Computed values

ωB97M-V//ωB97X-D3(BJ) gives the gas-phase protolysis MoO2Cl2 + HN(CH3)2 → MoO2(N(CH3)2)Cl + HCl a transmission coefficient κ (Eckart tunneling, highest TS, 100 °C) of 1.2, a transmission coefficient κ (Eckart tunneling, highest TS, 200 °C) of 1.1, a transmission coefficient κ (Eckart tunneling, highest TS, 300 °C) of 1.1 and a transmission coefficient κ (Eckart tunneling, highest TS, 400 °C) of 1.1. ωB97M-V//ωB97X-D3(BJ) gives the gas-phase reaction of PtCl2(CO)2 with CH3OH giving the oxidative-addition product PtH(CH3O)Cl2(CO)2 a transmission coefficient κ (Eckart tunneling, highest TS, 100 °C) of 4.1, a transmission coefficient κ (Eckart tunneling, highest TS, 200 °C) of 2.2, a transmission coefficient κ (Eckart tunneling, highest TS, 300 °C) of 1.7 and a transmission coefficient κ (Eckart tunneling, highest TS, 400 °C) of 1.5. ωB97M-V//ωB97X-D3(BJ) predicts that the gas-phase reaction RuO4 + B(OH)(OSiH3)2 → RuO3(OB(OSiH3)2)(OH) (second reactant: a molecular model of boron's hydroxyl; surface modeled: silica) has a transmission coefficient κ (Eckart tunneling, highest TS, 100 °C) of 1.8, a transmission coefficient κ (Eckart tunneling, highest TS, 200 °C) of 1.5, a transmission coefficient κ (Eckart tunneling, highest TS, 300 °C) of 1.3 and a transmission coefficient κ (Eckart tunneling, highest TS, 400 °C) of 1.2. ωB97M-V//ωB97X-D3(BJ) (ωB97X-V for some structures) predicts that the gas-phase oxidative addition Ru(cymene) + NH3 → RuH(cymene)(NH2) (cymene: p-cymene) has an Eckart tunneling enhancement factor at 100 °C for the highest TS of the reaction on the triplet surface of 2.3, an Eckart tunneling enhancement factor at 200 °C for the highest TS of the reaction on the triplet surface of 1.7, an Eckart tunneling enhancement factor at 300 °C for the highest TS of the reaction on the triplet surface of 1.4 and an Eckart tunneling enhancement factor at 400 °C for the highest TS of the reaction on the triplet surface of 1.3.